Simulation summary

C7Ta8Zr3 (P-3m1, trigonal) by DFT (r2SCAN) -> intrinsic resistivity at 300 K 16.4 μΩ·cm
IrZr (Pnma, orthorhombic) by DFT (PBEsol) -> intrinsic resistivity at 300 K 37.1 μΩ·cm
Al3IrTa2 (P63/mmc, hexagonal) by DFT (r2SCAN) -> intrinsic resistivity at 300 K 44.9 μΩ·cm